According to r2SCAN on HSE06 geometries, interstitial nitrogen adjacent to iron on the gallium site in gallium nitride (GaN) (charge +1, spin 5/2, about C1 symmetry, nucleus: Ga with 4 N at 1.89 to 1.91 Å, 3.63 Å from the atom with the most spin) (remark: a state with opposed spins is lower; not HSE06's ground state) has a quadrupole coupling eQVzz/h of ⁶⁹Ga of 43.7 MHz and a net spin on the atom (in its Voronoi cell) of -0.009 electrons.

At the PBEsol on HSE06 geometries level, sulfur on the oxygen site adjacent to carbon on the oxygen site in monoclinic gallium oxide (charge +1, spin 1/2, on the O site with 3 Ga at a mean 1.91 Å and the O site with 3 Ga at a mean 1.91 Å, about C1 symmetry, nucleus: Ga with 3 O at 1.82 to 1.88 Å and 1 C at 1.94 Å, 1.94 Å from the atom with the most spin) (remark: this charge is never the stable one) shows a quadrupole coupling eQVzz/h of ⁶⁹Ga of -30.2 MHz and a net spin on the atom (in its Voronoi cell) of 0.011 electrons.

According to r2SCAN on HSE06 geometries, an oxygen monovacancy adjacent to gallium on the germanium site in rutile germanium dioxide (charge 0, spin 1/2, about Cs symmetry, nucleus: Ga with 5 O at 1.86 to 1.95 Å, part of the defect, 2.95 Å from the atom with the most spin) (remark: this charge is never the stable one) has a quadrupole coupling eQVzz/h of ⁶⁹Ga of 24.4 MHz and a net spin on the atom (in its Voronoi cell) of 0.075 electrons.